Computed values

formula & symmetry & functional & formation enthalpy [eV atom⁻¹] \\
\hline
AlGa$_{3}$N$_{3}$As & Pm & PET-MAD-S 1.6 (machine-learned potential) & -0.54 \\
hafnium tin platinum selenide Hf$_{2}$SnPtSe$_{8}$ & P2/m & r2SCAN+D3(BJ) & -0.91 \\